First-principles data

tetragonal AgInTe2 in P-4m2 / r²SCAN0 / theoretical smallest valence-to-conduction band gap at the same k-point: 1.559 eV [observed: AgInTe2 (I-42d): smallest direct gap 1.12 eV (300 K, absorption)]